Formula  System  Method  Remark  Stable charge across the gap of amorphous InGaZn4O7 [e]
interstitial-type In defect near the boundary of non-crystalline Al2O3 on non-crystalline InGaZn4O7  6.4 Å into the amorphous InGaZn4O7 from interface 1, bonded to 5 O at charge +3  DFT (r2SCAN)  one site in one model; shallow levels aren't counted; includes a wider rearrangement of the stack; the defect moves or rebonds away from this site  3